First-principles data

Within PBEsol, Ti3Co2Cu2 (space group I4/mmm) (remark: doubtful) is found to have a density of states N(E) averaged over approximately EF ± 0.2 eV of 0.795 states/eV per atom.